crystal  symmetry  functional  result
Ca2FeO4  I4/mmm  r2SCAN+U  mean Bader charge (Ca) 1.60 e; mean Bader charge (Fe) 1.97 e; mean Bader charge (O) -1.29 e
C6H16Br2GeP2  #15  r2SCAN+rVV10  electron density of states mass 1.9 m_e; effective density of conduction states at 300 K 6.5e+19 per cm³; distance to the next conduction band 0.16 eV; hole mass 12 m_e; hole density of states mass 13 m_e; effective density of valence states at 300 K 1.2e+21 per cm³
NbGa  Cmcm  r²SCAN  shear modulus 78.5 GPa; Young's modulus 204 GPa; Poisson ratio 0.30; density 8.20 g/cm³; hydrostatic bulk modulus 168 GPa; universal anisotropy index 1.2
AlZn8Pt6  #148  r²SCAN  electrons per atom (filled shells, Pt 5d) 9.3; band centre from the Fermi level (filled shells, Pt 5d) -3.48 eV; electrons per atom (filled shells, Zn 3d) 10; band centre from the Fermi level (filled shells, Zn 3d) -7.23 eV; electrons per atom (filled shells, Al 3p) 2.4; band centre from the Fermi level (filled shells, Al 3p) -4.56 eV
Ba2CuPO  P21/m  r²SCAN  electrons per atom (filled shells, Ba 5p) 5.9; band centre from the valence band top (filled shells, Ba 5p) -13.35 eV; electrons per atom (filled shells, Cu 3d) 9.8; band centre from the valence band top (filled shells, Cu 3d) -2.59 eV; electrons per atom (filled shells, P 3p) 4.7; band centre from the valence band top (filled shells, P 3p) -1.97 eV
SrLaCuAlO5  Pbcm  HSE06  calculated band gap 2.9 eV
BiHf4SbAs2  #187  r²SCAN  resistivity times mean free path along worst axis 62.6 ×10⁻¹⁶ Ω m²
C7H4N2F2  P-1  r2SCAN+rVV10  electrons per atom (filled shells, F 2p) 5.3; band centre from the valence band top (filled shells, F 2p) -4.78 eV